DFT results

Compound  Case  Functional  Remark  Baseline mean ICOHP per surviving Co–Co back bond, prior to modification, surface Co that goes on to bond 2 added Cl [eV]  Average back-bond ICOHP to Co after surface modification (unbroken bonds, surface Co with 2 added Cl) [eV]
Cl-covered Co(0001) at a coverage of 19.0 Cl atoms/nm², starting from the clean surface  in-plane supercell area: 0.63 nm2  r2SCAN+rVV10  a lower structure may exist; a rebuilt layer, which a real surface needn't reach; from a provisional projection  -1.25  -1.15